Calculated properties

r2SCAN+rVV10 predicts that an O atom (in a molecule with no bond to the surface; bonded to C and Si; one of 4 alike) of intact adsorbed Si(OEt)4 on SiO<sub>2</sub>(101) (α-cristobalite, OSiMe3: 2.4 nm⁻², OH: 2.4 nm⁻²) (adsorbate coverage of 0.61 per nm²) (remark: one of several forms of this termination) has an O–C bond length of 1.43 angstrom, an O–Si bond length of 1.62 angstrom and a vertical distance above the highest heavy atom of the adsorbate-free surface of 1.8 angstrom.
DFT-r2SCAN gives a nearest-neighbor O<sub>i</sub>–Be<sub>Si</sub> pair in 4H-silicon carbide (4H structure, net charge -1, Cs-symmetric geometry) a bond length r(O–C) in the defect centre of 1.362 angstrom, a bond length r(Be–O) in the defect centre of 1.774 angstrom and a total spin magnetic moment of 1 Bohr magnetons.
r2SCAN+rVV10 predicts that an O atom (in C5MoO5; bonded to C; one of 3 alike) of reacted Mo(CO)6 (split into C5MoO5 (on N and Si) and CO (on N and Si)) on adsorbate-free β-Si<sub>3</sub>N<sub>4</sub>(0001) (adsorbate coverage of 0.67 per nm²) (remark: the surface is metastable, as it has a lower form; other products may be lower) has an O–C bond length of 1.14 angstrom and a vertical distance above the highest heavy atom of the adsorbate-free surface of 3.8 angstrom.
r2SCAN+rVV10 gives an O atom (in C5H12CuNO; bonded to C and Cu) of the adsorbed product of the step Si-H* + Cu(dmap)2 → Si-Cu(dmap)* + Hdmap (dmap = 1-dimethylamino-2-propoxo) on (2×1)-reconstructed Si(100) surface with each dimer atom capped by one H (adsorbate coverage of 0.85 per nm²) (remark: the product may have lower forms) an O–C bond length of 1.39 angstrom, an O–Cu bond length of 1.87 angstrom and a vertical distance above the highest heavy atom of the adsorbate-free surface of 1.6 angstrom.
r2SCAN+rVV10 predicts that an O atom (in CHO2; bonded to C, and to 2 La of the surface; accepting an H bond from O) of the adsorbed product of the step OH* + HCOOH → O2CH* + H2O on hydroxylated hexagonal La<sub>2</sub>O<sub>3</sub>(0001) (10.0 OH/nm²) (adsorbate coverage of 0.83 per nm²) (remark: one of several forms of this termination; the surface is metastable, as it has a lower form; the product may have lower forms) has an O–C bond length of 1.27 angstrom, a d<sub>min</sub>(O_ads–La_surf) of 2.68 angstrom, a d<sub>max</sub>(O–La_surf) of 2.76 angstrom, a d(H···A) of the H-bond accepted from O of 2.20 angstrom and a vertical distance above the highest heavy atom of the adsorbate-free surface of 0.1 angstrom.
r2SCAN+rVV10 gives an O atom (bonded to C; 2.9 Å above the adsorbate-free surface's top heavy atom; one of 2 alike) of intact adsorbed W(CO)6 on clean (-111)-oriented monoclinic ZrO<sub>2</sub> surface (adsorbate coverage of 0.75 per nm²) an O–C bond length of 1.15 angstrom.
r2SCAN+rVV10 predicts that an O atom (bonded to C, and to W of the surface; one of 2 alike) of intact adsorbed tricarbonyl(1,3-cyclohexadiene)ruthenium on adsorbate-free W (110) facet (adsorbate coverage of 0.88 per nm²) (remark: partly dissociated, with a bond stretched by over 18%) has an O–C bond length of 1.33 angstrom, an oxygen–tungsten bond distance to the surface of 2.03 angstrom and a vertical distance above the highest heavy atom of the adsorbate-free surface of 2.1 angstrom.
r2SCAN+rVV10 predicts that an O atom (bonded to C, and to 2 Hf of the surface) of intact adsorbed Mo(CO)6 on clean (001)-oriented monoclinic HfO<sub>2</sub> surface (adsorbate coverage of 0.95 per nm²) (remark: the surface is metastable, as it has a lower form; a bond of the surface opens) has an O–C bond length of 1.37 angstrom, a d<sub>min</sub>(O_ads–Hf_surf) of 2.09 angstrom, a d<sub>max</sub>(O–Hf_surf) of 2.34 angstrom and a vertical distance above the highest heavy atom of the adsorbate-free surface of -0.1 angstrom.